DFT results

Within r2SCAN, a Zn atom (bonded to 4 O; 2.89 Å from the defect) at interstitial H (charge -1; as a hydroxyl; nearest metals Ga at 2.5 Å, Zn at 2.5 Å, Ga at 2.9 Å, Zn at 2.9 Å and Zn at 3.2 Å) in a-InGaZnO$_4$ (low density, 4.75 g/cc) (remark: such values missed their lab check; a learned potential made the glass; metals trap two of the electrons, and in HSE06 such forms are almost never as stable as charge +1; includes a lasting rearrangement of the glass) is found to have a ⁶⁷Zn quadrupolar coupling constant C_Q of 20.9 MHz and a quadrupole asymmetry parameter η of 0.13.